Formula, Space group, System, Method, Remark, Result
monoclinic gallium(III) oxide, -, "vacancy–F defect pair (Vac_Ga–F_O), charge 0, spin 1, on the Ga site with 4 O at a mean 1.84 Å and the O site with 3 Ga at a mean 1.91 Å, about C1 symmetry, nucleus: F with 2 Ga at 1.95 to 1.97 Å, part of the defect, 7.39 Å from the atom with the most spin", hybrid DFT (HSE06), in a test radical the isotropic part was over 25% off the all-electron value, ¹⁹F isotropic hyperfine interaction A_iso -0.09 MHz; ¹⁹F dipolar hyperfine coupling T (A∥ = A_iso + 2T) 1.22 MHz
theta-Al2O3, C2/m, "F on O's site next to interstitial H, charge -1, spin 1/2, on the O site with 3 Al at a mean 1.83 Å, about C1 symmetry, nucleus: F with 3 Al at 1.88 to 2.02 Å and 1 H at 2.05 Å, part of the defect, 1.93 Å from the atom with the most spin", DD-PBE0 on HSE06 geometries, this charge is never the stable one, ¹⁹F isotropic hyperfine interaction A_iso 856 MHz; ¹⁹F dipolar hyperfine coupling T (A∥ = A_iso + 2T) 53.7 MHz; spin density integrated over the atom's Voronoi cell 0.067 electrons
monoclinic ZrO2, P21/c, "Nb on Zr's site next to interstitial F, charge -2, spin 1, about C1 symmetry, nucleus: F with 3 Zr at 2.20 to 2.40 Å and 5 O at 2.30 to 2.53 Å, part of the defect, 3.28 Å from the atom with the most spin", DD-PBE0 on HSE06 geometries, -, ¹⁹F isotropic hyperfine interaction A_iso 1.86 MHz; ¹⁹F dipolar hyperfine coupling T (A∥ = A_iso + 2T) 2.73 MHz; spin density integrated over the atom's Voronoi cell 0.007 electrons
MgO, Fm-3m, "F on O's site next to a vacancy of Mg, charge 0, spin 1/2, about C4v symmetry, nucleus: F with 5 Mg at 2.07 to 2.18 Å, part of the defect, 4.31 Å from the atom with the most spin", hybrid DFT (HSE06), "HSE06, which gave the structure, may spread the hole too far; in a test radical the isotropic part was over 25% off the all-electron value", ¹⁹F isotropic hyperfine interaction A_iso 0.59 MHz; ¹⁹F dipolar hyperfine coupling T (A∥ = A_iso + 2T) 0.85 MHz
ferroelectric orthorhombic hafnia, -, "F–F defect pair (F_O–F_O), charge -1, spin 1/2, on the O site with 3 Hf at a mean 2.10 Å and the O site with 4 Hf at a mean 2.18 Å, about C1 symmetry, nucleus: F with 3 Hf at 2.19 to 2.35 Å, 1 F at 2.24 Å and 3 O at 2.40 to 2.47 Å, part of the defect, 5.13 Å from the atom with the most spin", r2SCAN on HSE06 geometries, this charge is never the stable one; the electron may be partly the host's own; in a test radical the isotropic part was over 25% off the all-electron value, ¹⁹F isotropic hyperfine interaction A_iso -0.69 MHz; ¹⁹F dipolar hyperfine coupling T (A∥ = A_iso + 2T) -0.61 MHz
zirconium orthosilicate (ZrSiO4), I4_1/amd, "F–F defect pair (F_O–F_O), charge +1, spin 1/2, about C2 symmetry, nucleus: F with 1 Si at 1.66 Å and 2 Zr at 2.32 to 2.51 Å, part of the defect, 2.32 Å from the atom with the most spin, mean of 2 alike", r2SCAN on HSE06 geometries, this charge is never the stable one; in a test radical the isotropic part was over 25% off the all-electron value, ¹⁹F isotropic hyperfine interaction A_iso 48.9 MHz; ¹⁹F dipolar hyperfine coupling T (A∥ = A_iso + 2T) 13.5 MHz
HfZrO4, Pc, "F on O's site next to Ti on Hf's site, polar orthorhombic phase, Hf and Zr in alternate (001) planes, charge 0, spin 1/2, on the O site with 2 Hf and 1 Zr at a mean 2.11 Å, about C1 symmetry, nucleus: F with 1 Ti at 2.15 Å, 1 Hf at 2.27 Å and 1 Zr at 2.29 Å, part of the defect, 2.15 Å from the atom with the most spin", r2SCAN on HSE06 geometries, in a test radical the isotropic part was over 25% off the all-electron value, ¹⁹F isotropic hyperfine interaction A_iso 9.66 MHz; ¹⁹F dipolar hyperfine coupling T (A∥ = A_iso + 2T) 10.2 MHz